Relaxed structures from a DFT study of these cases:
- an S vacancy with added 2 F near the interface of amorphous HfO2 on monolayer MoS2
- an S vacancy near the interface of amorphous HfO2 on monolayer MoS2

They can include metastable forms and reference structures, such as a clean host or a free molecule. Learned potentials proposed many of the starting structures, and made any amorphous part.

A periodic cell (F2H8Hf46Mo16O96S31, charge -3, net moment 1 μB), relaxed in HSE06+D3(BJ):
199
Lattice="12.6898 0 0 0 10.9897 0 0 0 19.6023" pbc="T T T"
S 4.576 1.332 1.442
S 7.792 1.321 1.351
S 6.125 9.43 1.431
S 10.944 1.31 1.496
S 6.058 4.027 1.514
S 9.332 4.039 1.479
S 12.506 4.034 1.508
S 1.379 6.795 1.521
S 7.696 6.751 1.489
S 10.903 6.768 1.49
S 9.322 9.53 1.497
S 12.496 9.541 1.509
S 1.42 1.253 1.573
S 2.97 4.026 1.569
S 4.496 6.805 1.55
S 2.932 9.641 1.579
Mo 6.207 0.338 2.787
Mo 9.312 0.406 2.968
Mo 7.715 3.112 2.967
Mo 10.901 3.132 3.039
Mo 6.109 5.861 3.046
Mo 9.296 5.86 3.016
Mo 12.486 5.864 3.045
Mo 4.547 8.643 3.048
Mo 7.701 8.595 2.999
Mo 10.902 8.603 3.015
Mo 12.444 0.352 3.065
Mo 3.097 0.529 3.104
Mo 1.366 3.12 3.079
Mo 4.526 3.071 3.091
Mo 2.945 5.88 3.081
Mo 1.345 8.602 3.067
S 7.631 1.256 4.44
S 9.271 4.027 4.54
S 9.284 9.541 4.5
S 6.126 9.636 4.509
S 1.346 1.276 4.597
S 10.835 1.298 4.588
F 4.189 1.596 4.599
S 6.151 3.999 4.559
S 2.954 4.051 4.614
S 12.467 4.051 4.59
S 1.363 6.784 4.613
S 4.551 6.811 4.59
S 7.708 6.786 4.556
S 10.868 6.777 4.554
S 12.459 9.511 4.573
S 2.977 9.607 4.589
H 9.003 10.257 6.619
H 11.48 7.394 6.759
F 7.376 2.508 6.958
O 2.456 1.986 7.255
O 12.195 2.547 7.295
O 11.969 10.625 7.285
H 6.259 5.494 7.363
O 12.226 7.497 7.36
O 9.214 10.834 7.36
Hf 10.826 1.217 7.533
H 8.718 2.78 7.565
O 1.542 4.777 7.609
O 6.651 6.35 7.578
O 3.561 6.735 7.571
O 5.151 4.023 7.74
O 4.266 9.765 7.875
O 1.868 9.712 8.026
O 9.541 2.839 8.093
Hf 3.494 4.887 8.245
Hf 2.992 0.442 8.317
O 5.004 1.062 8.314
Hf 1.088 2.859 8.351
O 11.073 5.058 8.422
Hf 12.608 9.261 8.447
O 7.523 9.039 8.465
Hf 6.247 2.635 8.573
Hf 0.115 5.855 8.6
Hf 3.236 8.222 8.73
Hf 5.931 10.242 8.873
Hf 7.171 7.129 9.24
O 1.288 7.505 9.168
O 7.423 0.695 9.264
O 1.042 1.127 9.337
O 9.035 6.395 9.436
O 10.656 8.81 9.395
Hf 9.093 10.104 9.374
O 10.543 0.65 9.463
O 7.465 4.245 9.488
O 3.012 3.281 9.558
Hf 9.595 4.363 9.555
O 5.264 8.083 9.633
O 0.697 4.281 10.014
O 3.55 5.704 10.122
O 3.117 0.129 10.338
O 0.414 9.699 10.408
O 12.15 6.556 10.471
O 5.869 2.548 10.592
O 11.135 3.201 10.587
O 8.412 8.557 10.831
O 5.746 10.58 10.805
Hf 10.163 7.335 10.919
O 3.054 8.285 10.889
O 6.502 6.201 11.011
O 8.549 2.662 11.094
Hf 1.142 0.512 11.22
Hf 0.847 7.921 11.238
Hf 10.289 1.575 11.296
O 8.858 10.946 11.291
Hf 7.072 1.098 11.387
Hf 2.771 4.083 11.368
O 10.224 5.337 11.396
Hf 4.619 6.881 11.386
Hf 6.817 4.155 11.492
Hf 12.147 4.705 11.643
Hf 4.002 10.139 11.853
O 1.442 5.58 12.003
O 1.75 2.338 12.087
O 11.586 8.261 12.125
O 12.024 0.791 12.212
O 4.804 4.498 12.175
O 5.271 8.583 12.473
O 2.052 10.275 12.535
Hf 8.237 9.34 12.738
O 6.792 2.477 13.045
O 8.127 4.72 13.025
O 9.238 7.428 12.979
O 4.496 0.561 13.091
O 1.455 7.941 13.104
O 7.128 10.932 13.159
O 9.803 1.724 13.296
O 3.732 6.635 13.262
O 12.298 3.644 13.377
O 9.927 9.869 13.509
O 2.74 4.088 13.631
O 12.168 6.215 13.72
Hf 1.746 6.13 14.038
Hf 11.014 7.993 14.049
Hf 11.161 0.397 14.13
Hf 1.3 2.649 14.135
Hf 8.508 3.053 14.25
O 5.997 6.048 14.2
Hf 5.873 0.931 14.422
Hf 4.59 4.574 14.41
Hf 8.041 6.322 14.39
Hf 5.061 7.874 14.361
O 7.209 8.369 14.409
Hf 1.573 9.499 14.423
O 12.226 9.629 14.534
O 1.673 0.582 14.678
O 3.523 9.124 14.864
O 4.758 2.576 15.073
O 9.988 6.243 15.145
Hf 11.542 4.832 15.207
O 12.423 1.809 15.328
O 0.909 4.593 15.333
O 10.164 3.326 15.438
O 1.309 7.578 15.436
O 7.518 1.834 15.524
O 7.808 4.575 15.493
O 3.352 5.792 15.529
O 5.706 10.283 15.595
O 10.174 0.576 15.8
O 9.945 8.755 15.874
O 2.245 2.641 16.09
O 5.226 7.84 16.397
O 11.965 6.535 16.525
O 7.836 6.976 16.473
O 5.276 4.559 16.551
Hf 7.062 8.942 16.616
Hf 1.274 0.767 16.717
O 1.619 9.721 16.673
Hf 3.868 9.544 16.865
Hf 11.216 2.119 17.023
Hf 4.224 2.521 17.044
Hf 10.152 7.169 17.131
O 8.069 10.577 17.128
O 3.336 0.578 17.246
O 11.823 4.093 17.16
Hf 1.214 4.022 17.3
Hf 7.196 5.109 17.318
Hf 0.802 7.757 17.302
Hf 10.248 10.234 17.347
O 12.061 0.17 17.387
Hf 7.74 1.596 17.501
Hf 3.787 6.015 17.471
O 5.782 1.602 17.83
O 3.033 7.945 17.802
O 1.618 5.949 17.876
O 11.578 8.527 17.934
O 0.546 2.245 17.995
O 3.241 4.029 18.027
O 7.809 3.472 18.11
O 5.615 9.579 18.103
O 9.74 1.308 18.16
O 9.153 5.687 18.201
O 8.916 8.567 18.229
O 5.665 6.061 18.497
H 5.776 10.461 18.462
H 9.503 4.968 18.734
H 8.828 8.552 19.187
H 5.788 6.564 19.306

A periodic cell (F2H8Hf46Mo16O96S31, charge -4), relaxed in HSE06+D3(BJ):
199
Lattice="12.6898 0 0 0 10.9897 0 0 0 19.6023" pbc="T T T"
S 4.726 1.516 1.322
S 7.93 1.555 1.31
S 11.099 1.557 1.446
S 9.473 4.265 1.449
S 7.844 6.977 1.44
S 11.057 6.985 1.443
S 6.29 9.713 1.403
S 9.492 9.77 1.405
S 12.665 9.775 1.449
S 1.587 1.501 1.539
S 12.669 4.263 1.478
S 1.542 7.033 1.481
S 4.66 7.065 1.528
S 6.129 4.221 1.555
S 3.161 4.266 1.577
S 3.1 9.914 1.555
Mo 6.346 0.613 2.76
Mo 9.468 0.629 2.904
Mo 7.864 3.332 2.934
Mo 7.878 8.837 2.933
Mo 11.06 8.841 2.945
Mo 12.594 0.583 3.009
Mo 11.048 3.366 3.007
Mo 6.267 6.135 3.024
Mo 9.441 6.095 2.975
Mo 12.645 6.101 3.006
Mo 1.505 8.847 3.021
Mo 4.715 8.906 3.01
Mo 3.287 0.826 3.081
Mo 4.588 3.096 3.094
Mo 1.523 3.364 3.057
Mo 3.111 6.163 3.06
S 7.812 1.494 4.402
S 9.452 9.773 4.432
S 10.977 1.51 4.538
S 6.24 4.197 4.508
S 9.412 4.262 4.505
S 7.875 7.043 4.525
S 11.02 7.022 4.494
S 12.612 9.744 4.513
S 3.136 9.875 4.542
S 6.306 9.889 4.46
S 1.474 1.509 4.562
S 3.104 4.311 4.618
S 12.615 4.286 4.561
S 1.511 7.036 4.582
S 4.713 7.084 4.564
F 4.241 1.775 4.739
H 8.968 10.232 6.608
H 11.539 7.353 6.667
F 7.324 2.414 6.992
O 2.419 1.919 7.288
O 12.153 2.506 7.336
H 6.253 5.448 7.294
O 11.916 10.568 7.304
O 12.203 7.437 7.366
O 9.166 10.788 7.367
Hf 10.785 1.175 7.531
H 8.66 2.705 7.584
O 1.488 4.714 7.632
O 6.625 6.29 7.577
O 3.526 6.677 7.559
O 5.111 3.955 7.751
O 4.22 9.689 7.895
O 1.82 9.636 8.037
O 9.493 2.784 8.096
Hf 3.451 4.829 8.215
Hf 2.946 0.364 8.329
O 4.956 0.985 8.338
Hf 1.056 2.795 8.38
O 11.028 4.989 8.449
O 7.48 8.975 8.476
Hf 12.56 9.198 8.454
Hf 6.186 2.567 8.587
Hf 0.065 5.795 8.603
Hf 3.19 8.144 8.74
Hf 5.885 10.169 8.889
Hf 7.127 7.063 9.242
O 1.244 7.433 9.186
O 7.378 0.619 9.286
O 0.996 1.055 9.354
O 8.988 6.325 9.448
O 10.608 8.75 9.405
Hf 9.046 10.05 9.377
O 10.491 0.601 9.466
O 7.418 4.17 9.505
O 2.977 3.224 9.558
Hf 9.545 4.293 9.571
O 5.22 8.009 9.64
O 0.666 4.212 10.049
O 3.495 5.651 10.101
O 3.072 0.057 10.352
O 0.366 9.629 10.419
O 12.097 6.493 10.476
O 5.823 2.472 10.611
O 11.086 3.139 10.609
O 8.363 8.492 10.839
O 5.701 10.509 10.823
Hf 10.113 7.274 10.928
O 3.007 8.215 10.902
O 6.459 6.129 11.014
O 8.503 2.588 11.111
Hf 1.095 0.439 11.236
Hf 10.246 1.505 11.312
Hf 0.801 7.849 11.25
O 8.817 10.876 11.306
Hf 7.027 1.027 11.407
Hf 2.695 4.026 11.354
O 10.173 5.277 11.411
Hf 4.571 6.798 11.386
Hf 6.766 4.085 11.503
Hf 12.093 4.649 11.661
Hf 3.956 10.06 11.865
O 1.387 5.536 12.008
O 1.701 2.268 12.093
O 11.536 8.19 12.14
O 11.977 0.717 12.228
O 4.743 4.441 12.161
O 5.226 8.503 12.471
O 2.007 10.203 12.549
Hf 8.184 9.265 12.75
O 8.083 4.641 13.03
O 9.186 7.357 12.988
O 4.455 0.464 13.12
O 6.737 2.405 13.062
O 1.401 7.877 13.12
O 7.082 10.86 13.183
O 9.754 1.646 13.312
O 3.672 6.566 13.258
O 12.248 3.576 13.385
O 9.874 9.792 13.526
O 2.68 4.023 13.626
O 12.114 6.141 13.723
Hf 1.693 6.063 14.048
Hf 1.246 2.579 14.144
Hf 10.961 7.922 14.065
Hf 11.109 0.321 14.154
O 5.945 5.963 14.176
Hf 8.455 2.975 14.267
Hf 4.534 4.496 14.404
Hf 7.986 6.243 14.393
Hf 5.002 7.786 14.359
O 7.151 8.29 14.41
Hf 1.53 9.429 14.443
Hf 5.827 0.851 14.455
O 12.176 9.552 14.55
O 1.615 0.513 14.686
O 3.484 9.064 14.878
O 4.697 2.501 15.064
Hf 11.489 4.76 15.217
O 9.935 6.169 15.15
O 12.366 1.742 15.337
O 0.856 4.526 15.343
O 10.114 3.254 15.444
O 1.269 7.51 15.448
O 7.477 1.746 15.539
O 7.748 4.498 15.492
O 3.302 5.719 15.521
O 5.657 10.221 15.661
O 10.129 0.495 15.823
O 9.875 8.682 15.896
O 2.183 2.574 16.094
O 5.174 7.74 16.368
O 5.222 4.485 16.538
O 11.917 6.477 16.518
O 7.78 6.882 16.468
Hf 7.029 8.843 16.638
Hf 1.226 0.699 16.729
O 1.577 9.654 16.683
Hf 3.847 9.483 16.886
Hf 11.163 2.045 17.041
Hf 4.167 2.465 17.044
Hf 10.102 7.096 17.138
O 8.028 10.489 17.141
O 3.29 0.51 17.248
O 11.766 4.027 17.168
Hf 1.157 3.958 17.315
Hf 7.145 5.023 17.328
Hf 0.757 7.695 17.315
O 12.017 0.096 17.395
Hf 10.196 10.163 17.395
Hf 7.68 1.502 17.528
Hf 3.739 5.953 17.465
O 5.732 1.588 17.803
O 2.988 7.878 17.795
O 1.563 5.889 17.874
O 11.524 8.459 17.94
O 0.487 2.177 17.997
O 3.181 3.971 18.018
O 7.815 3.39 18.075
O 5.593 9.322 18.132
O 9.7 1.21 18.176
O 9.092 5.631 18.208
O 8.845 8.476 18.245
O 5.604 5.971 18.494
H 9.434 4.952 18.8
H 5.8 9.839 18.921
H 8.69 8.305 19.18
H 5.684 6.442 19.332

A periodic cell (F2H8Hf46Mo16O96S31, charge +1, net moment 1 μB), relaxed in HSE06+D3(BJ):
199
Lattice="12.6898 0 0 0 10.9897 0 0 0 19.6023" pbc="T T T"
S 5.336 1.339 1.429
S 8.469 1.321 1.45
S 3.729 9.504 1.428
S 2.144 1.307 1.504
S 11.664 1.307 1.491
S 0.568 4.064 1.49
S 3.661 4.057 1.537
S 6.853 4.06 1.489
S 10.064 4.059 1.478
S 2.125 6.808 1.505
S 5.258 6.789 1.526
S 8.447 6.799 1.477
S 11.65 6.81 1.472
S 6.872 9.542 1.494
S 0.545 9.603 1.473
S 10.059 9.568 1.492
Mo 3.787 0.351 2.905
Mo 0.539 0.419 3.032
Mo 6.89 0.404 2.996
Mo 10.039 0.41 3.002
Mo 5.275 3.138 3.037
Mo 8.462 3.145 2.999
Mo 11.649 3.155 3.022
Mo 0.535 5.897 3.027
Mo 6.872 5.886 3.031
Mo 10.045 5.899 3.003
Mo 5.286 8.628 3.028
Mo 8.458 8.628 3.009
Mo 2.124 8.659 3.013
Mo 11.665 8.651 2.999
Mo 2.09 3.134 3.055
Mo 3.692 5.883 3.068
F 1.832 1.458 4.313
S 5.27 1.284 4.524
S 8.452 1.322 4.541
S 11.605 1.315 4.542
S 10.044 4.069 4.543
S 11.622 6.818 4.532
S 10.055 9.54 4.503
S 0.565 9.578 4.532
S 3.699 9.6 4.537
S 3.689 4.026 4.598
S 6.881 4.049 4.556
S 0.525 4.076 4.573
S 2.109 6.832 4.574
S 5.296 6.807 4.583
S 8.466 6.809 4.551
S 6.882 9.561 4.552
F 3.088 1.284 6.581
H 12.184 7.829 6.631
H 9.675 9.929 6.64
H 9.627 3.411 7.064
O 0.253 7.755 7.216
O 12.584 10.623 7.154
O 12.594 2.517 7.255
O 9.801 10.626 7.288
Hf 11.339 1.073 7.376
H 6.955 5.456 7.379
O 7.474 6.267 7.499
O 4.218 6.541 7.63
O 9.546 2.833 7.835
O 6.001 3.938 7.827
O 5.091 9.773 7.801
O 2.078 4.716 7.944
O 2.694 9.811 7.968
O 5.96 1.097 8.113
Hf 3.904 0.516 8.165
Hf 4.225 4.689 8.35
Hf 0.759 6.129 8.372
O 12.025 4.793 8.481
O 8.316 8.889 8.511
Hf 0.779 9.486 8.466
O 3.445 2.648 8.623
Hf 7.323 2.639 8.586
Hf 4.018 8.21 8.61
Hf 1.036 3.01 8.782
Hf 6.793 10.218 8.751
O 2.003 7.638 9.033
O 8.269 0.663 9.192
Hf 7.958 6.924 9.242
O 11.18 0.655 9.31
O 1.451 1.126 9.302
O 9.945 6.35 9.361
O 11.512 8.787 9.41
Hf 9.884 9.963 9.369
O 6.022 7.952 9.51
Hf 10.358 4.322 9.64
O 8.229 4.46 9.562
O 4.195 3.03 9.781
O 3.85 0.189 10.201
O 4.34 5.519 10.211
O 12.094 3.081 10.346
O 0.329 6.451 10.359
O 1.23 9.708 10.443
O 6.804 2.53 10.476
O 1.749 3.886 10.505
O 3.813 8.285 10.72
O 6.554 10.555 10.667
O 9.267 8.475 10.838
O 9.484 2.69 10.879
Hf 11.001 7.279 10.919
O 7.231 6.217 11.097
Hf 1.959 0.546 11.173
Hf 11.139 1.51 11.212
Hf 1.662 7.891 11.192
O 9.691 10.905 11.243
Hf 7.901 1.023 11.336
Hf 5.349 6.949 11.294
O 11.075 5.228 11.354
Hf 3.561 4.014 11.58
Hf 7.569 4.157 11.565
Hf 0.352 4.703 11.759
Hf 4.794 10.224 11.759
O 2.265 5.622 12.046
O 12.437 8.16 12.082
O 0.147 0.774 12.164
O 2.719 2.175 12.253
O 5.661 4.263 12.309
O 5.945 8.623 12.43
O 2.9 10.293 12.497
Hf 9.085 9.284 12.732
O 5.406 0.646 12.915
O 7.723 2.411 12.937
O 8.957 4.693 12.996
O 10.103 7.373 12.969
O 2.298 7.942 13.053
O 7.939 10.859 13.089
O 10.615 1.713 13.19
O 4.563 6.564 13.195
O 0.46 3.553 13.376
O 10.778 9.827 13.471
O 3.527 4.097 13.69
O 0.282 6.129 13.667
Hf 11.863 7.964 14.044
Hf 11.972 0.391 14.097
Hf 2.576 6.14 14.059
Hf 2.158 2.564 14.203
Hf 9.361 3.029 14.221
O 6.818 6.008 14.223
Hf 5.854 7.831 14.309
O 8.013 8.33 14.34
Hf 6.707 0.905 14.365
Hf 5.422 4.54 14.446
Hf 8.864 6.295 14.379
Hf 2.405 9.495 14.388
O 0.367 9.636 14.472
O 2.563 0.538 14.729
O 4.329 9.072 14.868
O 5.585 2.523 15.072
O 10.815 6.202 15.137
Hf 12.367 4.794 15.224
O 0.572 1.73 15.336
O 8.333 1.803 15.449
O 11.008 3.267 15.408
O 1.727 4.576 15.36
O 2.058 7.583 15.399
O 8.638 4.54 15.472
O 4.19 5.831 15.521
O 6.519 10.289 15.548
O 10.989 0.55 15.773
O 10.8 8.719 15.841
O 3.074 2.603 16.128
O 8.657 6.96 16.444
O 6.053 7.84 16.352
O 0.091 6.492 16.515
O 6.087 4.512 16.57
Hf 7.865 8.927 16.557
O 2.436 9.673 16.689
Hf 2.099 0.71 16.757
Hf 4.682 9.499 16.856
Hf 12.04 2.07 17.022
Hf 5.052 2.465 17.054
Hf 10.967 7.131 17.11
O 8.89 10.549 17.082
O 12.628 4.046 17.175
O 4.156 0.535 17.297
Hf 2.027 3.988 17.317
Hf 8.012 5.081 17.288
Hf 1.61 7.727 17.291
Hf 11.061 10.196 17.316
O 0.176 0.128 17.408
Hf 8.568 1.571 17.425
Hf 4.599 5.977 17.472
O 6.628 1.553 17.837
O 3.865 7.905 17.811
O 2.433 5.919 17.889
O 12.402 8.477 17.939
O 1.357 2.205 18.018
O 4.067 3.99 18.044
O 8.625 3.442 18.087
O 6.455 9.555 18.084
O 10.54 1.274 18.154
O 9.957 5.668 18.205
O 9.746 8.546 18.207
H 6.614 10.465 18.374
O 6.493 6.08 18.488
H 10.328 4.887 18.621
H 6.673 6.819 19.07
H 9.635 8.472 19.157

A periodic cell (H8Hf46Mo16O96S32), relaxed in r2SCAN+rVV10:
198
Lattice="12.6898 0 0 0 10.9897 0 0 0 19.6023" pbc="T T T"
S 2.297 1.392 1.526
S 5.444 1.399 1.529
S 8.616 1.394 1.491
S 11.82 1.401 1.52
S 0.721 4.125 1.511
S 7.029 4.136 1.508
S 10.231 4.122 1.501
S 2.304 6.881 1.504
S 5.436 6.903 1.542
S 8.617 6.885 1.482
S 11.818 6.869 1.465
S 0.731 9.644 1.473
S 3.89 9.65 1.514
S 7.033 9.649 1.53
S 10.226 9.662 1.492
S 3.87 4.134 1.55
Mo 10.21 0.488 3.05
Mo 8.63 3.227 3.049
Mo 10.216 5.972 3.028
Mo 8.63 8.716 3.041
Mo 11.828 8.711 3.01
Mo 0.707 0.463 3.067
Mo 3.869 0.478 3.093
Mo 7.042 0.484 3.078
Mo 2.288 3.216 3.1
Mo 5.462 3.224 3.092
Mo 11.815 3.231 3.076
Mo 0.71 5.969 3.05
Mo 3.874 5.971 3.092
Mo 7.046 5.975 3.06
Mo 2.299 8.715 3.051
Mo 5.462 8.727 3.089
S 2.264 1.371 4.638
S 8.63 1.405 4.62
S 11.785 1.384 4.621
S 0.699 4.16 4.634
S 7.064 4.15 4.622
S 10.213 4.157 4.609
S 2.283 6.891 4.628
S 5.475 6.888 4.638
S 8.643 6.893 4.598
S 11.792 6.888 4.571
S 0.708 9.604 4.585
S 3.866 9.626 4.639
S 7.065 9.634 4.637
S 10.237 9.608 4.553
S 5.461 1.391 4.651
S 3.884 4.141 4.661
H 9.944 10.094 6.665
H 12.162 7.42 6.978
H 9.942 3.39 7.136
O 3.409 2.021 7.202
O 0.124 10.646 7.246
O 0.293 2.559 7.313
O 10.065 10.776 7.335
H 7.212 5.41 7.404
O 0.358 7.497 7.353
Hf 11.642 1.179 7.53
O 7.623 6.285 7.525
O 2.507 4.746 7.588
O 4.556 6.606 7.6
O 6.243 3.857 7.76
O 5.223 9.777 7.797
O 9.868 2.793 7.9
O 2.82 9.762 7.943
O 6.085 1.071 8.237
Hf 4.511 4.712 8.243
Hf 4.015 0.499 8.297
Hf 1.958 2.836 8.32
O 11.932 4.968 8.325
Hf 0.884 9.272 8.388
Hf 1.017 5.802 8.546
O 8.481 8.956 8.456
Hf 7.506 2.571 8.635
Hf 4.17 8.202 8.614
Hf 6.895 10.191 8.826
O 2.212 7.493 9.038
O 8.415 0.656 9.227
Hf 8.118 7.022 9.238
O 1.955 1.092 9.275
O 11.388 0.696 9.426
O 10.029 6.412 9.403
O 11.621 8.829 9.39
Hf 10.015 10.041 9.387
O 8.389 4.386 9.535
O 3.896 3.179 9.555
Hf 10.523 4.38 9.591
O 6.212 8.066 9.552
O 1.508 4.239 9.884
O 4.617 5.538 10.127
O 4.083 0.159 10.3
O 1.358 9.684 10.341
O 0.418 6.527 10.424
O 6.863 2.521 10.499
O 12.04 3.172 10.56
O 3.973 8.272 10.746
O 9.357 8.521 10.83
O 6.706 10.554 10.759
Hf 11.13 7.334 10.921
O 9.475 2.635 10.99
O 7.417 6.207 11.073
Hf 2.081 0.501 11.171
Hf 1.795 7.914 11.158
Hf 11.228 1.55 11.304
Hf 5.534 6.948 11.282
O 9.793 10.914 11.296
Hf 8.02 1.047 11.407
Hf 3.852 3.98 11.415
O 11.173 5.32 11.362
Hf 7.762 4.145 11.533
Hf 0.428 4.656 11.616
Hf 4.953 10.168 11.837
O 2.43 5.423 11.941
O 2.707 2.285 12.068
O 12.559 8.246 12.11
O 0.276 0.742 12.184
O 5.797 4.245 12.251
O 6.158 8.584 12.465
O 2.99 10.228 12.471
Hf 9.183 9.282 12.743
O 5.459 0.604 13.033
O 7.777 2.421 13.019
O 9.117 4.665 13.011
O 10.203 7.378 12.97
O 2.429 7.871 13.017
O 4.679 6.539 13.124
O 8.058 10.866 13.164
O 10.731 1.678 13.284
O 0.542 3.563 13.348
O 10.879 9.817 13.504
O 0.43 6.137 13.628
O 3.706 4.011 13.657
Hf 2.714 6.059 13.97
Hf 11.986 7.926 14.042
Hf 12.106 0.341 14.124
Hf 2.25 2.58 14.12
O 6.949 5.942 14.172
Hf 9.462 3.005 14.263
Hf 5.956 7.739 14.316
Hf 6.823 0.875 14.431
Hf 5.566 4.456 14.42
Hf 8.984 6.274 14.372
O 8.116 8.306 14.375
Hf 2.531 9.44 14.366
O 0.491 9.572 14.538
O 2.636 0.526 14.648
O 4.486 9.088 14.819
O 5.715 2.493 15.112
O 10.926 6.157 15.113
Hf 12.496 4.767 15.15
O 0.683 1.747 15.33
O 1.865 4.55 15.302
O 11.114 3.259 15.443
O 2.3 7.52 15.362
O 8.452 1.778 15.519
O 8.741 4.517 15.491
O 4.364 5.81 15.456
O 6.639 10.289 15.649
O 11.11 0.524 15.797
O 10.846 8.702 15.86
O 3.193 2.582 16.088
O 6.177 7.787 16.345
O 0.228 6.547 16.381
O 8.781 6.918 16.453
O 6.218 4.492 16.581
Hf 8.017 8.883 16.569
O 2.571 9.663 16.627
Hf 2.208 0.707 16.697
Hf 4.828 9.502 16.828
Hf 12.153 2.08 17.02
Hf 5.162 2.451 17.076
O 0.072 4.081 17.14
Hf 11.099 7.1 17.086
Hf 1.753 7.721 17.226
O 9.007 10.52 17.151
O 4.272 0.518 17.277
Hf 2.154 3.975 17.271
Hf 8.129 5.06 17.308
Hf 11.187 10.174 17.34
O 0.312 0.111 17.392
Hf 4.734 5.979 17.425
Hf 8.675 1.545 17.488
O 2.553 5.915 17.828
O 3.997 7.905 17.784
O 6.729 1.56 17.899
O 12.531 8.454 17.915
O 1.473 2.204 17.993
O 4.178 3.99 18.031
O 8.755 3.428 18.128
O 6.585 9.422 18.124
O 10.676 1.268 18.178
O 10.101 5.648 18.206
O 9.872 8.493 18.23
O 6.603 6.09 18.494
H 6.78 10.288 18.513
H 10.477 4.858 18.612
H 6.764 6.908 18.981
H 9.741 8.313 19.166
